Task: estimate the HSE06 result for Ce(HPO3)2 in P-3m1, no. 164.
Answer: theoretical lowest direct bandgap 3.24 eV

Q: What does HSE06 give for BaSbO2I in Cmcm, no. 63?
A: The theoretical lowest direct bandgap is 3.70 eV.